| formula | space group | system | theory | remark | result |
|---|---|---|---|---|---|
| RhAl | Pm-3m | Pd migration by the vacancy mechanism, on Rh's site, paired with a vacancy of Rh | PBEsol on r2SCAN geometries | not checked against measurements | solute–vacancy binding energy (positive = attractive) 0.16 eV |
| non-crystalline Ga2O3 | - | Ga atom (bonded to 4 O; 3.54 Å from the defect) at interstitial H (charge +1; as a hydroxyl; nearest metals Ga at 2.4 Å, Ga at 2.4 Å, Ga at 2.8 Å, Ga at 3.0 Å and Ga at 3.3 Å) | r²SCAN | such values missed their lab check; a learned potential made the glass | quadrupole interaction constant C_Q of the ⁷¹Ga nucleus -13.9 MHz; electric-field-gradient (EFG) asymmetry η 0.72 |
| binding of C2H2O4 to aqueous [Sb(OH)6]⁻, giving [Sb(C2O4)(OH)4]⁻ with release of 2 H2O | - | ligand, in any protonation state: oxalate | ωB97M-V/SMD//B3LYP-D4 with 12 explicit outer waters | not checked against measurements, and ωB97M-V/SMD's mean absolute error on binding constants is 2.5 log units | log Keq at 25 °C 7.5; ΔrG⦵(25 °C) -42.9 kJ mol⁻¹ |
| w-aluminum nitride | - | substitutional technetium impurity at the aluminum site, net spin 2 μB at charge +2 and 1 μB at charge +1 | r²SCAN | - | ΔQ (+2/+1) 1.60 amu^½ Å; peak atomic displacement for the +2/+1 charge-state pair 0.13 Å |
| In-Zn-O in the amorphous phase (In:Zn at. ratio 1:5) | - | metal with a share of the trapped electrons at an O vacancy holding one H (charge -1; with two electrons trapped on metals) | r2SCAN ΔSCF | not checked against measurements; a learned potential made the glass; without the cell's charged background, about 0.2 eV higher per unit of positive charge; most sites may ionize in a larger cell; some sites include a lasting rearrangement of the glass; most sites are probably less stable than at charge +1 | average In 3d chemical shift at 10 indium sites from the mean indium binding energy in the defect-free film -0.52 eV; minimum In 3d core-level binding-energy shift over 10 In sites (relative to the In mean in the defect-free film) -0.77 eV; In 3d BE shift vs. the defect-free film's In mean (highest of 10 sites occupied by In) -0.29 eV; average Zn 2p chemical shift at 22 zinc sites from the mean zinc binding energy in the defect-free film 0.15 eV; minimum Zn 2p core-level binding-energy shift over 22 Zn sites (relative to the Zn mean in the defect-free film) -0.42 eV; Zn 2p BE shift vs. the defect-free film's Zn mean (highest of 22 sites occupied by Zn) 0.74 eV |
| In-Ga-O in the amorphous phase (In:Ga at. ratio 2:1) | - | O atom (neighbours In at 2.03 Å (which has 4 O), In at 2.04 Å (4 O), In at 2.12 Å (6 O); 1.82 Å from the defect) at an O vacancy (charge +2; the missing O was bonded to 3 In and 1 Ga; nearest metals In at 2.3 Å, Ga at 2.4 Å, In at 2.5 Å, In at 3.2 Å and Ga at 3.5 Å), 1 eV broadening, energy scale calibrated to ZnO's measured peak | r2SCAN with a full core hole | such values missed their lab check; a learned potential made the glass | O K-edge onset energy (σ = 0.25 Mb) 531.64 eV; absorption-weighted mean photon energy ⟨E⟩ at the O K edge from 528 to 548 eV 538.39 eV; energy of the 1st of 3 peaks in the oxygen K-edge X-ray absorption spectrum 533.1 eV; energy of the 2nd of 3 peaks in the O K-edge XANES 537.5 eV; O K-edge photoabsorption peak location (no. 3 of 3) 543.3 eV |
| a single Sn adatom on diamond(111), with one H on each top C atom | - | - | r2SCAN+rVV10 | this method missed its lab check on barriers; the search for paths was incomplete | Ed (hopping, easiest direction) 0.030 eV |
| amorphous In-Ga oxide (In:Ga = 3:1) | - | In atom (neighbours O at 2.12, 2.15, 2.18, 2.26 and 2.34 Å; H at 1.90 Å; nearest metal In at 3.22 Å; 1.9 Å from the defect) at two interstitial H from a split H2 (charge 0; as one H on metal and a hydroxyl; the metals nearest to either H are In at 1.9 Å, In at 2.4 Å, Ga at 2.4 Å, In at 2.5 Å and In at 2.9 Å) | HSE06 on r2SCAN geometries | such values missed their lab check, which had only other elements; a learned potential made the glass | ¹¹⁵In NMR quadrupolar coupling parameter C_Q 110 MHz; electric-field-gradient (EFG) asymmetry η 0.47 |
| bare W(110) | - | surface W atom (bonded to 10 W, and to F of the adsorbate; level with the adsorbate-free surface's top heavy atom; one of 8 alike) beside the adsorbed product of the step WF4* → WF3* + F* (earlier: WF6 dissociates at its bond to F, then the fragment gives F to the face), coverage 0.88 per nm² | r2SCAN ΔSCF on r2SCAN+rVV10 geometries | its lab check passed, but had no case like this; the product may have lower forms | W 4f7/2 core-level binding energy relative to EF (calibrated against one experimental peak) 31.41 eV; W 4f7/2 BE shift from the substrate signal 0.02 eV; W 4f7/2 initial-state shift vs. the substrate line 0.19 eV; final-state relaxation term in BE(W 4f7/2) − BE(substrate W 4f7/2) -0.17 eV |
| 4H-silicon carbide | - | tantalum at an interstitial site, 4H polytype, charge +2, spin 1/2, about Cs symmetry, nucleus: C with 4 Si at 1.84 to 1.89 Å, 3.96 Å from the atom with the most spin, mean of 2 alike | r2SCAN on HSE06 geometries | in a test radical the isotropic part was over 25% off the all-electron value | isotropic HFCC for ¹³C 18.6 MHz; axial component b of the carbon-13 hyperfine tensor (A∥ = a + 2b) 1.45 MHz |
| ZB gallium arsenide | - | tellurium–arsenic defect pair (Te_As–As_Ga), charge +1, atom: Te with 3 Ga at 2.64 Å, part of the defect | r2SCAN ΔSCF | such values missed their lab check, which had only other elements; one k-point can split like atoms by about 0.3 eV | Te 3d core-level shift with respect to Te_As in the +1 charge state -0.54 eV; initial-state component of the Te 3d XPS chemical shift, referenced to tellurium substituting for arsenic in the +1 charge state -0.59 eV; final-state contribution to the Te 3d core-level shift relative to Te on the As site in charge state +1 0.05 eV |
| amorphous SiO2 surface model (OH coverage = 4.1 nm⁻²) | - | band of the symmetric Si-C stretch of CH3 bonded to Si (one mode per cell) at the reacting site before the step O-H* + O-SiMe2(NMe2)* → (O)2SiMe2* + HNMe2 (earlier: SiMe2(NMe2)2 binds at O-H and loses NMe2 as HNMe2), 1.5 nm² cell | PBEsol | one small patch, and a learned potential made the glass | average length of the bonds undergoing the stretching vibration 1.857 Å |
| interstitial O near SiO2-covered polar faces of Al0.25Ga0.75N | - | 0.4 Å into the amorphous SiO2 from interface 2, the N face, (000-1), of Al0.25Ga0.75N against SiO2, bonded to 1 N + 1 Si at charge +1, bonded to 1 Al + 1 Ga + 1 Si at charge -2 | TASK | one site in one model; a metastable level in HSE06; not converged with the cell's size; the same calculation in HSE06 missed its lab check | thermodynamic charge transition level ε(-1/-2) referenced to the Al0.25Ga0.75N valence band maximum 1.61 eV |
| a Ga vacancy with added H near the interface of Si3N4 on the polar faces of Al0.25Ga0.75N | - | 3.2 Å into the Al0.25Ga0.75N from interface 1, the metal face, (0001), of Al0.25Ga0.75N against Si3N4 | HSE06 | one site in one model; not checked against measurements | energy required to remove the H atom to a free neutral atom at fixed defect charge 0 4.89 eV; energy required to remove the H atom to a free neutral atom at fixed defect charge -1 5.03 eV; energy required to remove the H atom to a free neutral atom at fixed defect charge -2 5.03 eV; binding energy relative to an isolated H atom with the Fermi level at midgap of Al0.25Ga0.75N (positive = bound) 5.03 eV; energy released on binding a free H atom with the Fermi level at the bottom of the Al0.25Ga0.75N conduction band 3.68 eV |
| monoclinic zirconia | - | substitutional technetium impurity at the zirconium site, charge +2, spin 1/2, about C1 symmetry, nucleus: O with 1 Tc at 1.81 Å and 2 Zr at 2.27 to 2.28 Å, 1.81 Å from the atom with the most spin | DD-PBE0 on HSE06 geometries | - | isotropic hyperfine interaction with the oxygen-17 nucleus 0.87 MHz; ¹⁷O anisotropic HFCC A_aniso (A∥ = A_iso + 2A_aniso) -12.7 MHz; nuclear quadrupole coupling constant of ¹⁷O 5.21 MHz; net spin within the atom's Voronoi cell 0.034 electrons |
| glassy InGaZnO4 | - | reaction In-O + H2S → In-SH + H-O of one molecule with one In-O bond, at one 2.12 Å bond picked as typical, with the attacked In bonded to 5 O, and the leaving O to 4 In at angles of 90°, 99° and 117° to the bond | PBE0-D3(BJ) on r2SCAN+rVV10 geometries | not checked against measurements; a learned potential made the glass; other bonds change too; the search is unsure in glasses with a metal | insertion energy of the intact molecule from the gas phase to a site beside the bond in the empty glass 3.19 eV |
| reaction SiH2Cl2* → SiHCl2* + H* on Ni-terminated δ-Ni2Si(100) (axes b < a < c) precovered with 5.7 CO per nm² | - | 1.05 nm² cell | rev-vdW-DF2 | not checked against measurements; the layer rearranges into a higher form than its reference, and a lower one may exist; an adsorbed state may be short-lived | reaction energy with each species adsorbed separately -0.04 eV |
| tetragonal P42/nmc phase of HfO2 with 6.25% of its cations replaced by Y, one adjacent cation plane after another along the c axis of the polar phase, and 1.56% of its O atoms removed for charge neutrality | - | stress-free, Hf30Y2O63 cell | r2SCAN+rVV10 | - | mean Bader net atomic charge on oxygen -1.38 e |
| gaseous BH3(py) | - | name: trihydrido(pyridine)boron | binary-encounter-Bethe (BEB) theory on G0W0 levels//ωB97X-D3(BJ) | not checked against measurements | electron energy E_max at peak ionization cross section 72 eV |
| nitrided SiO2 film on a 4H-SiC(11-20) substrate | - | Si atom (bonded to 1 H at 1.49 Å and 4 O at 1.67 to 1.75 Å; bonded to the added H; 3.5 Å into the amorphous SiO2 from the interface) at interstitial H (charge -1; 3.5 Å into the amorphous SiO2 from the interface) in a stack | r2SCAN ΔSCF on HSE06 geometries | atoms' shifts narrowly missed their lab check; one small model of the interface; the frozen core made Si's shifts 12% too large in test molecules; includes this model's interface dipole | Si 2p BE shift (reference: mean peak position inside defect-free 4H-SiC) 0.69 eV |
| ordered Mg0.25Zn0.75Se | P-43m, No. 215 | substitutional silicon impurity at the selenium site, an ordered alloy | r2SCAN with HSE06 band edges | such peaks were too low in GaN | emission peak energy for radiative hole capture in charge state -1 0.99 eV |
| pristine InP(110) | - | N atom (bonded to 3 H, and to In of the surface) of intact adsorbed NH3, coverage 0.68 per nm² | r2SCAN on r2SCAN+rVV10 geometries | - | Bader atomic charge q(N) in the electronic ground state -1.27 e; final-state Bader charge of N, including the core-hole charge -1.28 e; increase in the adsorbate's Bader electron population with the core hole (an overestimate of the charge transfer) 0.30 |
| single Cl atom interacting with a perfect free-standing graphene monolayer | - | - | r2SCAN+rVV10 | barely checked against measurements | binding energy at the most stable site (relative to the free atom, positive if bound) 0.89 eV; deepest-site energy with respect to half a Cl2 molecule 0.40 eV |
| amorphous oxide with a metal composition of In:Ga:Zn = 1:4:1 | - | O atom (bonded to 2 In and 1 Ga at 1.84 to 2.10 Å), defect-free, quenched sample 3 | r²SCAN | such values missed their lab check; a learned potential made the glass | ¹⁷O quadrupole coupling C_Q (eQV_zz/h) 4.95 MHz; electric-field-gradient (EFG) asymmetry η 0.71 |